Relaxed structures from a DFT study of GeH4 adsorbed on bare In0.5Ga0.5As(110)

They can include metastable forms and reference structures, such as a clean host or a free molecule. Learned potentials proposed many of the starting structures, and made any amorphous part.

A slab (As30Ga15GeH4In15), relaxed in r2SCAN+rVV10 with the first 24 atoms held:
65
Lattice="10.1604 0 0 -0.0606 14.3474 0 0 0 26" pbc="T T F"
As 9.29 2.441 5
As 2.495 7.223 5.001
As 5.863 12.005 5.002
As 2.868 0.101 5.187
As 6.235 4.884 5.186
As 9.6 9.665 5.185
In 0.324 0.246 5.726
In 3.692 5.027 5.726
In 7.057 9.808 5.729
Ga 7.025 2.679 5.833
Ga 0.23 7.46 5.834
Ga 3.598 12.243 5.835
As 5.894 1.146 7.337
In 0.028 3.471 7.277
As 9.26 5.927 7.338
In 3.393 8.253 7.279
As 2.467 10.711 7.339
In 6.761 13.036 7.279
Ga 3.418 1.101 7.382
Ga 6.785 5.884 7.382
Ga -0.008 10.668 7.379
As 2.648 3.445 7.492
As 6.013 8.226 7.495
As 9.381 13.01 7.493
As 5.928 4.766 9.437
As 9.293 9.551 9.435
As 2.501 14.336 9.441
In 6.847 2.306 9.487
As 9.472 2.276 9.535
Ga 3.443 4.687 9.486
In 0.052 7.094 9.484
As 2.677 7.053 9.535
Ga 6.808 9.473 9.485
As 6.042 11.837 9.535
In 3.417 11.877 9.485
Ga 0.016 14.259 9.481
As 2.538 3.519 11.479
As 5.903 8.303 11.476
As 9.271 13.093 11.463
As 6.072 1.02 11.638
Ga 0.073 3.459 11.593
As 9.441 5.806 11.632
Ga 3.437 8.239 11.589
As 2.639 10.582 11.629
Ga 6.809 13.025 11.586
In 3.444 1.061 11.704
In 6.815 5.847 11.692
In 0.014 10.638 11.689
Ga 7.135 2.602 13.141
Ga 0.336 7.39 13.137
Ga 3.686 12.167 13.136
In 3.672 5.041 13.242
In 7.039 9.819 13.242
In 0.271 0.223 13.287
As 9.479 2.604 13.779
As 2.679 7.386 13.785
As 6.033 12.158 13.773
As 6.143 4.655 13.968
As 9.509 9.445 13.97
As 2.706 14.215 13.972
H 9.226 13.334 14.877
H 7.513 0.35 15.937
Ge 8.572 13.716 16.228
H 8.063 12.427 16.846
H 9.716 0.012 17.081

A slab (As30Ga15GeH4In15), relaxed in r2SCAN+rVV10 with the first 24 atoms held:
65
Lattice="10.1604 0 0 -0.0606 14.3474 0 0 0 26" pbc="T T F"
As 9.29 2.441 5
As 2.495 7.223 5.001
As 5.863 12.005 5.002
As 2.868 0.101 5.187
As 6.235 4.884 5.186
As 9.6 9.665 5.185
In 0.324 0.246 5.726
In 3.692 5.027 5.726
In 7.057 9.808 5.729
Ga 7.025 2.679 5.833
Ga 0.23 7.46 5.834
Ga 3.598 12.243 5.835
As 5.894 1.146 7.337
In 0.028 3.471 7.277
As 9.26 5.927 7.338
In 3.393 8.253 7.279
As 2.467 10.711 7.339
In 6.761 13.036 7.279
Ga 3.418 1.101 7.382
Ga 6.785 5.884 7.382
Ga -0.008 10.668 7.379
As 2.648 3.445 7.492
As 6.013 8.226 7.495
As 9.381 13.01 7.493
As 5.928 4.768 9.439
As 9.293 9.551 9.436
As 2.502 14.337 9.441
In 6.847 2.308 9.485
As 9.472 2.277 9.535
Ga 3.442 4.687 9.487
In 0.051 7.093 9.485
As 2.677 7.053 9.535
Ga 6.809 9.474 9.485
As 6.042 11.838 9.535
In 3.417 11.877 9.485
Ga 0.017 14.261 9.479
As 2.537 3.52 11.481
As 5.903 8.306 11.478
As 9.271 13.094 11.457
As 6.071 1.021 11.635
Ga 0.071 3.458 11.595
As 9.441 5.806 11.635
Ga 3.437 8.241 11.589
As 2.641 10.584 11.63
Ga 6.809 13.027 11.585
In 3.443 1.062 11.706
In 6.815 5.85 11.693
In 0.015 10.64 11.688
Ga 7.134 2.604 13.137
Ga 0.335 7.393 13.137
Ga 3.688 12.171 13.137
In 3.673 5.042 13.242
In 7.041 9.822 13.243
In 0.271 0.222 13.281
As 9.475 2.599 13.782
As 2.679 7.387 13.785
As 6.034 12.161 13.774
As 6.143 4.656 13.969
As 9.512 9.45 13.97
As 2.705 14.217 13.973
H 9.187 13.306 14.822
H 7.573 0.286 16.072
Ge 8.649 13.643 16.234
H 8.186 12.336 16.848
H 9.801 14.253 17.017

A slab (As30Ga15GeH4In15), relaxed in r2SCAN+rVV10 with the first 24 atoms held:
65
Lattice="10.1604 0 0 -0.0606 14.3474 0 0 0 26" pbc="T T F"
As 9.29 2.441 5
As 2.495 7.223 5.001
As 5.863 12.005 5.002
As 2.868 0.101 5.187
As 6.235 4.884 5.186
As 9.6 9.665 5.185
In 0.324 0.246 5.726
In 3.692 5.027 5.726
In 7.057 9.808 5.729
Ga 7.025 2.679 5.833
Ga 0.23 7.46 5.834
Ga 3.598 12.243 5.835
As 5.894 1.146 7.337
In 0.028 3.471 7.277
As 9.26 5.927 7.338
In 3.393 8.253 7.279
As 2.467 10.711 7.339
In 6.761 13.036 7.279
Ga 3.418 1.101 7.382
Ga 6.785 5.884 7.382
Ga -0.008 10.668 7.379
As 2.648 3.445 7.492
As 6.013 8.226 7.495
As 9.381 13.01 7.493
As 5.927 4.771 9.439
As 9.293 9.55 9.435
As 2.499 14.333 9.439
In 6.853 2.318 9.474
As 9.476 2.273 9.534
Ga 3.443 4.688 9.486
In 0.049 7.091 9.487
As 2.675 7.053 9.535
Ga 6.808 9.47 9.486
As 6.046 11.835 9.535
In 3.421 11.876 9.485
Ga 0.014 14.255 9.487
As 2.538 3.523 11.479
As 5.903 8.297 11.476
As 9.271 13.091 11.486
As 6.078 1.023 11.603
Ga 0.072 3.458 11.592
As 9.433 5.801 11.634
Ga 3.438 8.238 11.589
As 2.642 10.582 11.628
Ga 6.802 13.029 11.586
In 3.455 1.068 11.69
In 6.804 5.836 11.707
In 0.016 10.633 11.69
Ga 0.334 7.383 13.136
Ga 3.695 12.164 13.132
In 0.313 0.265 13.249
Ga 7.103 2.543 13.21
In 7.041 9.816 13.237
In 3.672 5.037 13.251
As 9.481 2.608 13.78
As 2.677 7.384 13.784
As 6.037 12.157 13.774
As 6.138 4.648 13.98
As 9.51 9.439 13.967
As 2.724 14.219 13.969
H 6.39 1.279 14.741
H 8.051 14.254 15.869
Ge 6.906 0.796 16.121
H 5.766 0.036 16.775
H 7.296 2.035 16.911

A slab (As30Ga15GeH4In15), relaxed in r2SCAN+rVV10 with the first 24 atoms held:
65
Lattice="10.1604 0 0 -0.0606 14.3474 0 0 0 26" pbc="T T F"
As 9.29 2.441 5
As 2.495 7.223 5.001
As 5.863 12.005 5.002
As 2.868 0.101 5.187
As 6.235 4.884 5.186
As 9.6 9.665 5.185
In 0.324 0.246 5.726
In 3.692 5.027 5.726
In 7.057 9.808 5.729
Ga 7.025 2.679 5.833
Ga 0.23 7.46 5.834
Ga 3.598 12.243 5.835
As 5.894 1.146 7.337
In 0.028 3.471 7.277
As 9.26 5.927 7.338
In 3.393 8.253 7.279
As 2.467 10.711 7.339
In 6.761 13.036 7.279
Ga 3.418 1.101 7.382
Ga 6.785 5.884 7.382
Ga -0.008 10.668 7.379
As 2.648 3.445 7.492
As 6.013 8.226 7.495
As 9.381 13.01 7.493
As 5.927 4.768 9.438
As 9.295 9.549 9.436
As 2.502 14.335 9.439
In 6.849 2.309 9.484
As 9.474 2.274 9.535
Ga 3.441 4.688 9.487
In 0.052 7.089 9.486
As 2.677 7.054 9.535
Ga 6.81 9.474 9.485
As 6.042 11.837 9.535
In 3.417 11.875 9.487
Ga 0.017 14.258 9.48
As 2.535 3.521 11.48
As 5.903 8.304 11.476
As 9.274 13.091 11.461
As 6.074 1.02 11.63
Ga 0.069 3.446 11.601
As 9.44 5.796 11.633
Ga 3.438 8.241 11.589
As 2.645 10.585 11.637
Ga 6.81 13.025 11.586
In 3.447 1.066 11.697
In 6.815 5.848 11.694
In 0.018 10.637 11.688
Ga 7.129 2.598 13.141
Ga 0.337 7.38 13.134
Ga 3.697 12.174 13.14
In 3.673 5.04 13.242
In 7.034 9.827 13.24
In 0.275 0.216 13.289
As 9.47 2.589 13.79
As 2.679 7.385 13.784
As 6.043 12.171 13.783
As 6.143 4.655 13.968
As 9.504 9.432 13.96
As 2.716 14.227 13.965
H 9.359 13.124 14.827
H 0.933 11.916 16.115
Ge 9.79 12.678 16.245
H 8.667 11.815 16.793
H 9.971 13.939 17.075
